DFT results

Task: estimate the r²SCAN result for Sc5Zn3 (P4/mmm).
Answer: shear modulus 45.3 GPa, Young's modulus 112 GPa, Poisson ratio 0.24, density 4.32 g/cm³, hydrostatic bulk modulus 71.9 GPa and universal anisotropy index 1.0

Q: What does r²SCAN give for Hf$_2$IrGe$_2$ (P4/mbm)?
A: The shear modulus is 92.1 GPa, the Young's modulus is 236 GPa, the Poisson ratio is 0.28, the density is 13.5 g/cm³, the hydrostatic bulk modulus is 179 GPa and the universal anisotropy index is 0.27.

Task: estimate the r²SCAN result for NbAsTe (Immm).
Answer: shear modulus 56.8 GPa, Young's modulus 142 GPa, Poisson ratio 0.25, density 7.65 g/cm³, hydrostatic bulk modulus 93.6 GPa and universal anisotropy index 0.40

Q: What does r²SCAN+rVV10 give for Sr$_3$InO (Pm$\bar{3}$m)?
A: The shear modulus is 30.1 GPa, the Young's modulus is 73.7 GPa, the Poisson ratio is 0.22, the density is 4.71 g/cm³, the hydrostatic bulk modulus is 44.3 GPa and the universal anisotropy index is 0.35.

Q: What does r²SCAN+rVV10 give for Sr$_6$Si$_2$NF (Fm$\bar{3}$m)?
A: The shear modulus is 37.2 GPa, the Young's modulus is 87.7 GPa, the Poisson ratio is 0.18, the density is 3.90 g/cm³, the hydrostatic bulk modulus is 45.8 GPa and the universal anisotropy index is 0.05.

Task: estimate the r²SCAN result for ordered Ba$_{0.5}$Sr$_{0.5}$AgSeF (P4mm).
Answer: shear modulus 25.8 GPa, Young's modulus 67.0 GPa, Poisson ratio 0.30, density 6.19 g/cm³, hydrostatic bulk modulus 54.9 GPa and universal anisotropy index 0.48

Q: What does r²SCAN give for Hf$_3$CuAl$_3$Si$_2$ (P$\bar{6}$2m)?
A: The shear modulus is 83.6 GPa, the Young's modulus is 210 GPa, the Poisson ratio is 0.26, the density is 8.44 g/cm³, the hydrostatic bulk modulus is 143 GPa and the universal anisotropy index is 0.33.

Q: What does r²SCAN give for Ti$_2$NiIrCu$_2$Ga$_2$ (P$\bar{4}$m2)?
A: The shear modulus is 45.8 GPa, the Young's modulus is 127 GPa, the Poisson ratio is 0.38, the density is 9.50 g/cm³, the hydrostatic bulk modulus is 180 GPa and the universal anisotropy index is 5.3.

Q: What does r²SCAN give for TaRuRhZn (F$\bar{4}$3m)?
A: The shear modulus is 114 GPa, the Young's modulus is 297 GPa, the Poisson ratio is 0.30, the density is 12.9 g/cm³, the hydrostatic bulk modulus is 247 GPa and the universal anisotropy index is 0.12.

Task: estimate the r²SCAN result for PrAu2Al2 (P4/nmm).
Answer: shear modulus 44.2 GPa, Young's modulus 117 GPa, Poisson ratio 0.32, density 9.60 g/cm³, hydrostatic bulk modulus 107 GPa and universal anisotropy index 0.32

Task: estimate the r²SCAN result for beta-UO2(SO4) (P21/c).
Answer: shear modulus 18.4 GPa, Young's modulus 44.9 GPa, Poisson ratio 0.22, density 4.89 g/cm³, hydrostatic bulk modulus 19.3 GPa and universal anisotropy index 4.1
Experimentally, UO2(SO4) (phase not stated) has a density of 5.24 g/cm³.

Task: estimate the r²SCAN result for FeRhAs6 (C2/m).
Answer: shear modulus 81.3 GPa, Young's modulus 197 GPa, Poisson ratio 0.21, density 6.81 g/cm³, hydrostatic bulk modulus 115 GPa and universal anisotropy index 0.03